The (100) surface of CaMnOS (Cmc21) (3.7 Å film) was studied in HISS (remark: not the ground state; doubtful: the cells may differ in a second way, such as a distortion that only some of them made, so their differences needn't come from the stated change), where its CBM depth below vacuum equals 2.0 eV. the Y6CoBr10 (010) surface (P-1) (slab thickness = 8.0 Å) was studied in hybrid DFT (HSE06), where its CBM depth below vacuum equals 3.3 eV. A freestanding sheet of GaSF (Pnnm) (3 layers thick) was studied in HSE06+D3, where its CBM depth below vacuum equals 4.6 eV. Within DFT (r2SCAN), the Cs2MoO2S2 (001) surface (C2/c) (slab thickness = 8.7 Å) is found to have a CBM depth below vacuum of 2.9 eV. Within r2SCAN+D3(BJ), the Cs2PdS2 (100) surface (Cmc21) (slab thickness = 7.4 Å) is found to have a CBM depth below vacuum of 1.6 eV. Within hybrid DFT (HSE06), the K5AuCl4 (010) surface (C2/m) (slab thickness = 8.9 Å) is found to have a CBM depth below vacuum of 1.3 eV. the CsLiCd3O4 (010) surface (Cm) (slab thickness = 3.7 Å) was studied in TM, where its CBM depth below vacuum equals 2.0 eV. The (100) surface of Rb2KTcO4 (I-4) (6.3 Å film) was studied in DFT (PBEsol), where its CBM depth below vacuum equals 2.0 eV.